amorphous InGaZnO4, O atom (bonded to 2 Ga and 1 Zn; 2.77 Å from the defect) at interstitial H (charge -1; as H on metal; nearest metals Ga at 1.6 Å, Ga at 2.1 Å, Zn at 3.3 Å, In at 3.3 Å and Ga at 3.3 Å) by LAK on r2SCAN geometries (remark: such values missed their lab check; a learned potential made the glass; usually not the lowest form at this charge) → NQCC C_Q for ¹⁷O 3.13 MHz